DFT results

crystal	case	functional	remark	segregation energy from the ninth atomic layer to the second atomic layer (negative if favourable) [eV]	segregation energy from the ninth atomic layer to the sixth atomic layer (negative if favourable) [eV]
H-covered Si(001)-2×1, strained by +3.0% in its plane	neutral N atom on Si's site, 2.51 nm² cell	HSE06-D3(BJ)//r²SCAN+rVV10	r2SCAN+rVV10 missed its lab check; includes a rearrangement of the surface; the dopant has lost some of that site's bonds	-1.16	-0.16